Calculated properties

Ag₂Sr₂Se₃ (C2/m, no. 12) | hybrid DFT (HSE06) | formation energy from the elements: -1.33 eV/atom
Cd2STe (R-3m) | DFT (r2SCAN) (remark: without LO-TO splitting) | highest phonon wavenumber at q = 0 (without LO–TO splitting): 240 cm-1